r2SCAN run on Si: silicon with 1 B and 2 O added, and 2 Si removed, in charge state −1, structure 9dbece finished: energy from the start = -1.60 eV
PBEsol run on HfO2: the (−111) surface of monoclinic HfO2 with 3 O and 2 H added, structure 8b98fa finished: energy from the start = -0.23 eV